Task: estimate the r²SCAN+rVV10 result for trigonal BeAl2SbAsTe [P3m1].
Answer: shear modulus 38 GPa and Young's modulus 95 GPa

Task: estimate the r²SCAN+rVV10 result for monoclinic ordered Mg0.75Cd0.25B4 [Pm].
Answer: shear modulus 121 GPa and Young's modulus 292 GPa

Task: estimate the r2SCAN result for ScReC2 [R3m].
Answer: shear modulus 193 GPa and Young's modulus 471 GPa

Q: What does r2SCAN give for orthorhombic TiMnSb [Pnma]?
A: The shear modulus is 35 GPa and the Young's modulus is 90 GPa.

Task: estimate the r2SCAN result for orthorhombic selenious anhydride [Pmc2_1].
Answer: shear modulus 14 GPa and Young's modulus 35 GPa

Q: What does r²SCAN+rVV10 give for trigonal ScCr6Te8 [P-3m1]?
A: The shear modulus is 29 GPa and the Young's modulus is 76 GPa.

Q: What does r2SCAN give for trigonal CaBi2O6 [P-31m]?
A: The shear modulus is 43 GPa and the Young's modulus is 112 GPa.

Q: What does r2SCAN give for monoclinic Zn3Rh2TiO8 [C2/m]?
A: The shear modulus is 58 GPa and the Young's modulus is 158 GPa.

Task: estimate the r²SCAN+rVV10 result for tetragonal Be3WN4 [I-42m].
Answer: shear modulus 117 GPa and Young's modulus 292 GPa

Task: estimate the r²SCAN+rVV10 result for monoclinic Sc6GeS3 [P2_1/m].
Answer: shear modulus 46 GPa and Young's modulus 118 GPa

Q: What does r²SCAN+rVV10 give for cubic K8PdI6 [Fm-3m]?
A: The shear modulus is 6 GPa and the Young's modulus is 15 GPa.

Q: What does r2SCAN give for trigonal Hf2Ru5OsAl4 [P-3m1]?
A: The shear modulus is 93 GPa and the Young's modulus is 245 GPa.